When the splitting of adsorbed CH₃CHCH into adsorbed CH₂CHCH and one hydrogen adatom on the silicon-terminated (101̄1) plane of hexagonal MoSi₂ is calculated with optB88-vdW//rev-vdW-DF2 (remark: the same calculation in rev-vdW-DF2 missed its lab check), the activation barrier relative to the adsorbed reactant is 1.20 eV.